PBEsol ΔSCF on r2SCAN+rVV10 geometries run on bare Ru(0001), surface Ru atom (bonded to 9 Ru, and to Cl of the adsorbate; level with the adsorbate-free surface's top heavy atom; one of 3 alike) beside reacted AlMeCl2 (split into CH3AlCl (on Ru) and Cl (on Ru)), coverage 0.99 per nm² (remark: its lab check passed, but had no case like this; other products may be lower) finished: core-level Ru 3d5/2 binding energy (from the Fermi level, calibrated to one measured line) = 279.77 eV, core-level Ru 3d5/2 binding-energy shift (relative to the substrate's own line) = -0.22 eV
RPBE ΔSCF on r2SCAN+rVV10 geometries run on RuAl(110) (clean surface), surface Ru atom (bonded to 6 Al and 4 Ru, and to Si and Cl of the adsorbate; 0.2 Å above the adsorbate-free surface's top heavy atom; one of 2 alike) beside reacted Si2Cl6 (split into Cl3Si2 (on Ru) and 3 × Cl (on Al and Ru)), coverage = 1.00/nm2 (remark: its lab check passed, but had no case like this; its calibration, in a metal, may not carry over; other products may be lower) finished: core-level Ru 3d5/2 binding energy (from the Fermi level, calibrated to one measured line) = 279.06 eV